| crystal | symmetry | functional | magnetic moment [μB/atom] |
|---|---|---|---|
| Rb2LiNiF6 | I4/mmm | r2SCAN | 0.00 |
| Li3CuO2 | P42/mcm | r2SCANh | 0.00 |
| La3Sb2Te4 | No. 59 | r2SCAN | 0.00 |
| scandium chromium vanadium oxide (ScCrVO7) | No. 146 | PBE+U | 0.00 |